Calculated properties

According to r²SCAN-D4//ωB97X-D3(BJ), gas-phase dissociative attachment (e + RuH2(CO)3 → CO + RuH2(CO)2⁻) (remark: not checked against measurements) has a thermochemical threshold energy at 0 K of 0.19 eV.
According to HISS, interstitial H near the interface of amorphous HfO2 on amorphous InGaZnO4 (5.8 Å into the amorphous InGaZnO4 from interface 2, bonded to 1 O at charge +1, bonded to 1 O at charge -1, Fermi level at the VBM of amorphous InGaZnO4, against H2 molecules) (remark: one site in one model; the H stays a proton, with its electrons on the stack's own atoms; not checked against measurements) has a formation energy (charge -1) of 3.97 eV.
According to r²SCAN+rVV10, m-HfO2(-111), initially bare, θ(HBr) = 3.1 nm⁻² (lateral cell area of 1.31 nm²) (remark: a rebuilt layer, which a real surface needn't reach) has a number of broken back bonds in the cell of 2.
According to HISS, O vacancy near the amorphous SiO2/amorphous InGaZnO4 interface (3.1 Å into the amorphous InGaZnO4 from interface 2, total charge 0, reaction: the O vacancy + H2 → 2 H on its cations) (remark: one path at one site in one model; an end point may not be fully relaxed; more than one step, with one saddle converged; the path dips below its start; the reactants have a lower arrangement; not checked against measurements) has a forward barrier of 0.02 eV.
According to harmonic transition-state theory on rev-vdW-DF2, the reaction Al(C2H5)2* + RuCl4* → Al(C2H5)2Cl* + RuCl3* on Al-terminated RuAl(100) (remark: this method missed its lab check on barriers) has a log10 of the forward rate constant in s⁻¹ (200 °C, per site at unit coverages) of 11.1, a log10 of the forward rate constant in s⁻¹ (300 °C, per site at unit coverages) of 11.3 and a log10 of the forward rate constant in s⁻¹ (400 °C, per site at unit coverages) of 11.5.
At the HSE06 on r²SCAN+rVV10 geometries level, V_O at the 180° domain wall parallel to (010) in the polar orthorhombic Pca2₁ phase of Hf0.5Zr0.5O2 (tetragonal mode preserved across the wall, polar layers in registry, layered cation order along c, q = +2, defect at (0.25, 0.25, 0.25) in the nonpolar parent cell, 4-fold coordinated O site, one defect per 53 Å² of wall, wall motion with O remaining in its cation tetrahedron) (remark: not checked against measurements) shows a barrier for the same area of wall without the defect of 0.145 eV.
At the HSE level, B on Si's site next to interstitial Cr in diamond cubic Si in Fd-3m (charge +1, spin 2, about Cs symmetry, nucleus: Si with 1 B at 2.09 Å and 3 Si at 2.39 Å, 4.32 Å from the atom with the most spin) shows a net spin on the atom (in its Voronoi cell) of 0.010 electrons, a net s spin on the atom (in its PAW sphere) of 0.004 electrons and a net d spin on the atom (in its PAW sphere) of 0.002 electrons.
According to HSE, interstitial O in a non-crystalline In-Ga-Zn mixed oxide (In:Ga:Zn = 4:1:1 by moles of metal) (at a site where it rests at charge 0 as a peroxide ion, with O bonded to In at 2.32 Å, In at 2.35 Å, Zn at 2.49 Å, and O bonded to In at 2.24 Å, In at 2.27 Å, In at 2.62 Å) (remark: a learned potential made the glass; not checked against measurements, and a related check on crystals missed; a single hole may be bound too weakly; one site in one model; includes a lasting rearrangement of the glass) has a transition level below conduction band (0/-1) of 0.12 eV, a transition level below conduction band (-1/-2) of 1.03 eV, a transition level above valence band (0/-1) of 2.17 eV and a transition level above valence band (-1/-2) of 1.25 eV.
According to scalar-relativistic Hartree-Fock, a free pair of neutral copper and silver atoms (lowest potential curve found, separated-atom asymptote set to zero) (remark: not checked against measurements) has an interaction energy (2.2 Å apart) of 0.169 eV.
According to ωB97M(2)//PBE0-D3(BJ), the gas-phase reaction TiCl2(NMe2)2 → TiCl2(NMe2) + NMe2 (remark: not checked against measurements) has a bond dissociation enthalpy at 298 K of 323.9 kJ/mol.
At the PBEsol ΔSCF on r²SCAN+rVV10 geometries level, a surface Ti atom (bonded to H and 8 Si, and to C of the adsorbate; level with the adsorbate-free surface's top heavy atom) beside reacted Pt(MeCp)Me3 (split into C3H9Pt (on Si and Ti) and C6H7 (on Ti)) on bare C54-TiSi2(001) (coverage 0.64 per nm²) (remark: its lab check passed, but had no case like this; the thin slab distorts; the surface is metastable, as it has a lower form; its calibration, in a metal, may not carry over; other products may be lower) shows a core-level Ti 2p3/2 binding energy (from the Fermi level, calibrated to one measured line) of 454.05 eV.
At the LAK on r²SCAN geometries level, a Ga atom (bonded to 5 O at 1.85 to 2.02 Å) in low-density amorphous InGaZnO4 (4.75 g/cm³) (pristine, quenched model 6) (remark: such values missed their lab check; a learned potential made the glass) shows a quadrupole coupling C_Q of ⁷¹Ga of -10.4 MHz.
According to transition-state theory on rev-vdW-DF2//r²SCAN+rVV10, the reaction [C5H4N]* + Ru(EtCp)2 → EtCp* + [C5H4N]Ru(EtCp)* (Ru(EtCp)2 = bis(ethylcyclopentadienyl)ruthenium) at a full inhibitor layer of pyridine (bound by pyridine → C5H4N* + ½ H2; 4.7 per nm²), less one molecule per cell, on clean (111) surface of copper (cell footprint 1.48 nm², gas pressure set to 10 Pa) (remark: not checked against measurements; from a constrained structure, not a true saddle; the final products' energy is unknown; with estimated vibrations) has a log10 of the net rate per site in s⁻¹, ignoring competing reactions (150 °C) of -49.4, a log10 of the net rate per site in s⁻¹, ignoring competing reactions (250 °C) of -40.1 and a log10 of the net rate per site in s⁻¹, ignoring competing reactions (350 °C) of -33.7.
At the ωB97M-V/SMD//B3LYP-D4 with 12 explicit outer waters level, aqueous [Cu(C2H4NO2)(H2O)4]⁺ (octahedral, doublet, ligand bound by 1 amine N and 1 carboxyl O; ligand, in any protonation state: glycinate) shows a total intrinsic atomic orbital charge on the outer waters of 0.22 e.
At the ωB97M-V//ωB97X-D3(BJ) level, dissociative electron attachment to gas-phase BiH yielding H⁻ and Bi (remark: not checked against measurements) shows a thermochemical threshold energy at 0 K of 1.48 eV.
According to r²SCAN+rVV10, the band of the Hf-O stretch of OH bonded to Hf (mixed with the motion of the slab's own bonds; the highest in wavenumber of 3 such; one mode per cell) at the reacting site before the step Hf-O-H* + SiCl4 → Hf-O-SiCl3* + HCl (earlier: HfCl4 binds at O-H and loses Cl as HCl, then H2O replaces the grafted group's Cl with OH, releasing HCl (three times)) on α-cristobalite SiO2(101) slab bearing 4.9 single silanols (≡Si-OH) per square nanometer of surface (lateral cell size 1.6 nm²) (remark: such values missed their lab check in r2SCAN+rVV10; less sure, as it couples to atoms that were held) has a harmonic wavenumber of 702 cm-1 and a harmonic wavenumber with D in place of H of 677 cm-1.
According to CCSD(T)//ωB97X-D3(BJ), gaseous ZrCpMe2 (name: (cyclopentadienyl)dimethylzirconium) (remark: not checked against measurements; a ground state's spin is unsure) has an adiabatic electron affinity of 0.48 eV and an anion vertical detachment energy of 0.53 eV.
According to rev-vdW-DF2, adsorbed POF3 on Rh(211) (remark: this method missed its lab check; some starts fell apart, so it may be short-lived) has an adsorption energy (negative if bound) of -0.86 eV and a formation energy (against H2O(g), PH3(g), HF(g) and H2(g)) of -2.60 eV.
According to PBE0-D3(BJ) on r²SCAN+rVV10 geometries, the reaction Si-N + H2 → Si-H + H-N of one molecule with one Si-N bond in Si44N62H26 supercell representing amorphous SiN:H with 20 at% H (one bond chosen as representative, 1.8 Å long, coordination 4 N at the attacked Si and 3 Si at the leaving N, angles to the bond at that N 113° and 140°) (remark: the glass is a bond-switching model) has a calculated gap of the cell at Γ (before the molecule comes) of 6.19 eV, a calculated gap of the cell at Γ (with the molecule beside it, before it reacts) of 6.20 eV, a calculated gap of the cell at Γ (at the transition state) of 5.73 eV and a calculated gap of the cell at Γ (in the product) of 6.07 eV.
According to r²SCAN+rVV10//rev-vdW-DF2, ScI3_ad → ScI2_ad + I_ad on the (010) facet of ScSi terminated by both Sc and Si (axis lengths c < a < b) (remark: this method puts whole depositions too far uphill; the program warned about an electronic state) has a reaction energy (each species adsorbed separately) of 0.30 eV.
According to r²SCAN + dilute-defect thermodynamics, ZrAl in Cmcm, no. 63 (0.2 at.% Zr-rich) (remark: this method missed its lab check on diffusion in compounds) has an effective activation energy at 300 °C of diffusion by the Zr vacancy, formation plus migration (along b) of 5.98 eV, an effective activation energy at 300 °C of diffusion by the Al interstitial, formation plus migration (along b) of 5.06 eV and an effective activation energy at 300 °C of diffusion by the Zr interstitial, formation plus migration (along b) of 4.23 eV.
According to r²SCAN+rVV10, Cr single atom on pristine InSe monolayer, free-standing (remark: this method missed its lab check; the top is a crossing of two electronic states) has an energy relative to the free atom (at the transition state for passing through) of -0.69 eV and an energy relative to bulk Cr (at the transition state for passing through) of 3.05 eV.
According to HSE, interstitial Mo in rutile SnO2 in P42/mnm (remark: a lower state may be missing; less sure for a partly filled d or f shell; the host's gap may be too narrow; the guest may have taken a host atom's site; this method missed its lab check) has a transition level above valence band (+5/+3) of 1.25 eV and a transition level below conduction band (+5/+3) of 1.61 eV.
According to ωB97M-V//ωB97X-D3(BJ), gaseous MoMe(CO)2⁺ (triplet, cation of: dicarbonyl(methyl)molybdenum) (remark: the singlet is spin-contaminated, so the true gap is probably about twice this) has an electronic energy of the singlet relative to the triplet of 0.30 eV.